Computed values

GeO2 on Ge(001), O atom (bonded to 1 H at 1.00 Å and 2 Ge at 1.85 to 1.93 Å; bonded to the added H; 1.7 Å into the amorphous GeO2 from the interface) at interstitial H (charge +1; 1.7 Å into the amorphous GeO2 from the interface) in a stack by HSE06 ΔSCF (remark: atoms' shifts narrowly missed their lab check; one small model of the interface) -> core-level shift (CLS) of O 1s from its mean binding energy inside the pristine (defect-free) amorphous GeO2 2.00 eV
amorphous HfO2/monolayer WS2 stack, O atom (bonded to 3 Hf at 1.97 to 2.20 Å; 2.1 Å from the defect's centre; 3.3 Å into the amorphous HfO2 from the interface) at an O vacancy (charge 0; 4.2 Å into the amorphous HfO2 from the interface) in a stack by PBEsol ΔSCF on HSE06+D3(BJ) geometries (remark: atoms' shifts narrowly missed their lab check; one small model of the interface) -> defect-induced shift in the O 1s binding energy of the same atom 0.35 eV, initial-state contribution to the O 1s core-level shift relative to the same atom without the defect 0.42 eV, core-hole screening contribution to the O 1s shift with respect to the same atom in the absence of the defect -0.07 eV
α-quartz germanium oxide (space group P3121, No. 152), substitutional yttrium on the germanium site, charge -1, atom: O with 1 Ge at 1.70 Å and 1 Y at 2.11 Å, 2.1 Å from the defect by r2SCAN ΔSCF (remark: such values missed their lab check) -> change in oxygen 1s binding energy from its perfect-crystal value -2.21 eV, initial-state O 1s binding-energy shift with respect to the pristine crystal -2.11 eV, ΔEB(O 1s) due to final-state effects (vs. the pristine host) -0.10 eV
amorphous oxide of In and Zn in the atomic ratio 1:2, O atom (neighbours Zn at 1.89 Å (which has 3 O), Zn at 1.96 Å (4 O), Zn at 2.00 Å (4 O), Zn at 2.05 Å (4 O); 3.11 Å from the defect) at an O vacancy (charge 0; the missing O was bonded to 2 In and 2 Zn; nearest metals In at 1.5 Å, Zn at 1.9 Å, Zn at 2.4 Å, In at 2.5 Å and Zn at 2.9 Å) by HSE06 ΔSCF on r2SCAN geometries (remark: not checked against measurements; a learned potential made the glass; includes a lasting rearrangement of the glass) -> O 1s core-level binding energy shift relative to the O average in the defect-free film 0.11 eV
clean Pt(111) surface, O atom (bonded to H and C; donating an H bond to O) of intact adsorbed acetylacetone (enol), areal coverage of 0.94 per square nanometer by PBEsol ΔSCF on r2SCAN+rVV10 geometries (remark: not checked against measurements) -> core-level O 1s binding-energy shift (relative to O bonded to H and C in gaseous Hacac, after adding the adsorbate-free surface's work function) -0.69 eV
ZrSiO4 (space group I41/amd), Al on Si's site next to P on Si's site, charge 0, atom: O with 1 P at 1.54 Å and 2 Zr at 2.22 to 2.37 Å, 1.5 Å from the defect by r2SCAN ΔSCF (remark: such values missed their lab check) -> change in oxygen 1s binding energy from its perfect-crystal value 1.11 eV, initial-state O 1s binding-energy shift with respect to the pristine crystal 0.92 eV, ΔEB(O 1s) due to final-state effects (vs. the pristine host) 0.19 eV
amorphous In-Ga oxide (In:Ga = 2:1), O atom (neighbours In at 2.02 Å (which has 4 O), In at 2.09 Å (5 O), In at 2.12 Å (4 O); 3.28 Å from the defect) at interstitial H (charge -1; as H on metal; nearest metals In at 1.8 Å, In at 2.0 Å, Ga at 2.7 Å, In at 3.5 Å and In at 3.6 Å) by LAK ΔSCF on r2SCAN geometries (remark: not checked against measurements; a learned potential made the glass; usually not the lowest form at this charge; includes a lasting rearrangement of the glass; without the cell's charged background, about 0.2 eV higher per unit of positive charge) -> O 1s core-level binding energy shift relative to the O average in the defect-free film 0.53 eV
amorphous oxide of Ga and Zn in the atomic ratio 5:1, O atom (neighbours Ga at 1.89 Å (which has 4 O), Ga at 1.92 Å (4 O), Ga at 1.97 Å (6 O), Zn at 2.07 Å (6 O)), melt-quench model no. 3, without defects by r2SCAN ΔSCF (remark: not checked against measurements; a learned potential made the glass) -> O 1s core-level binding energy shift relative to the O average in the defect-free film 0.46 eV
cubic indium sesquioxide, substitutional tungsten on the indium site neighboring substitutional carbon on the oxygen site, charge +3, on the In site with 6 O at 2.13 to 2.23 Å, atom: O with 1 C at 1.53 Å, 1 W at 2.01 Å and 1 In at 2.47 Å, 1.5 Å from the defect by HSE06 ΔSCF on r2SCAN geometries (remark: such values missed their lab check) -> change in oxygen 1s binding energy from its perfect-crystal value 3.08 eV
amorphous HfO2 on amorphous SiO2, O atom (bonded to 1 Si at 1.64 Å and 2 Hf at 2.30 to 2.31 Å; 3.3 Å from the defect's centre; 0.9 Å into the amorphous HfO2 from the interface) at interstitial H (charge +1; 0.9 Å into the amorphous SiO2 from the interface) in a stack by r2SCAN ΔSCF on HSE06 geometries (remark: atoms' shifts narrowly missed their lab check; one small model of the interface) -> core-level shift (CLS) of O 1s from its mean binding energy inside the pristine (defect-free) amorphous HfO2 1.01 eV
(110)Si/SiO2 structure, O atom (bonded to 1 Si at 1.60 Å and 1 Sb at 1.94 Å with an angle of 149°; bonded to the added Sb; 1.9 Å into the amorphous SiO2 from the interface) at a Si dangling bond (backed by two O and one Si) with Sb in place of the Si (charge 0; 1.7 Å into the amorphous SiO2 from the interface) in a stack by r2SCAN ΔSCF on HSE06 geometries (remark: atoms' shifts narrowly missed their lab check; one small model of the interface) -> core-level shift (CLS) of O 1s from its mean binding energy inside the pristine (defect-free) amorphous SiO2 -1.67 eV
amorphous oxide of In and Zn in the atomic ratio 2:1, O atom (of a hydroxyl; neighbours Zn at 2.00 Å (which has 4 O), Zn at 2.08 Å (5 O), In at 2.30 Å (6 O); H at 0.976 Å; 0.98 Å from the defect) at interstitial H (charge -1; as a hydroxyl; nearest metals Zn at 2.4 Å, Zn at 2.5 Å, In at 2.7 Å, In at 2.8 Å and In at 3.0 Å) by r2SCAN ΔSCF (remark: a learned potential made the glass; metals trap two of the electrons, and in HSE06 such forms are almost never as stable as charge +1; includes a lasting rearrangement of the glass; without the cell's charged background, about 0.2 eV higher per unit of positive charge) -> O 1s core-level binding energy shift relative to the O average in the defect-free film 1.18 eV
amorphous SiO2 sandwiched between Ru(0001) electrodes with 1.1 additional O atoms/nm², O atom (bonded to 1 Si at 1.62 Å and 1 Ru at 1.98 Å with an angle of 117°; 3.2 Å from the defect's centre; 1.9 Å into the amorphous SiO2 from the electrode's outer plane) at Si on Ru's site (in the electrode's outer plane) in a stack by PBEsol ΔSCF on r2SCAN geometries (remark: atoms' shifts narrowly missed their lab check; one small model of the interface; the shift's zero is unsure by a few tenths of an eV) -> ΔBE(O 1s) vs. the defect-free a-SiO2 average at 3–5.5 Å from the metal -2.57 eV, O 1s core-level shift in the initial-state approximation, referenced to the average over sites 3–5.5 Å from the metal in defect-free a-SiO2 -0.68 eV, final-state term of ΔEB(O 1s) relative to the mean EB at 3–5.5 Å from the metal in defect-free amorphous SiO2 -1.89 eV
bilayer of a-Al2O3 on top of a-InGaZn4O7, O atom (bonded to 1 Al at 1.81 Å, 1 Ga at 1.92 Å and 2 Zn at 1.96 to 2.26 Å; 2.8 Å from the defect's centre; 0.3 Å into the amorphous Al2O3 from the interface) at an O vacancy with added N (charge -1; 0.9 Å into the amorphous InGaZn4O7 from the interface) in a stack by r2SCAN ΔSCF on HSE06 geometries (remark: atoms' shifts narrowly missed their lab check; one small model of the interface) -> core-level shift (CLS) of O 1s from its mean binding energy inside the pristine (defect-free) amorphous Al2O3 -0.55 eV
HfO2/SiO2 on Si(001), O atom (bonded to 2 Si at 1.64 to 1.68 Å with an angle of 140°; 5.8 Å from the defect's centre; 0.1 Å into the Si from the Si/SiO2 interface at the channel's upper face) at interstitial H (charge -1; 1.4 Å into the amorphous SiO2 from the Si/SiO2 interface at the channel's upper face) in a stack by r2SCAN ΔSCF on HSE06 geometries (remark: atoms' shifts narrowly missed their lab check; one small model of the interface) -> defect-induced shift in the O 1s binding energy of the same atom -0.37 eV
amorphous In-Ga-Zn-O (In:Ga:Zn = 1:4:1), O atom (neighbours Ga at 1.85 Å (which has 4 O), Ga at 1.87 Å (4 O), Ga at 1.91 Å (5 O); 2.41 Å from the defect) at an O vacancy (charge +2; the missing O was bonded to 1 In and 3 Ga; nearest metals Ga at 2.1 Å, Ga at 2.2 Å, Ga at 2.3 Å, In at 2.5 Å and Ga at 3.1 Å) by r2SCAN ΔSCF (remark: not checked against measurements; a learned potential made the glass; includes a lasting rearrangement of the glass; without the cell's charged background, about 0.2 eV higher per unit of positive charge) -> O 1s core-level binding energy shift relative to the O average in the defect-free film 0.70 eV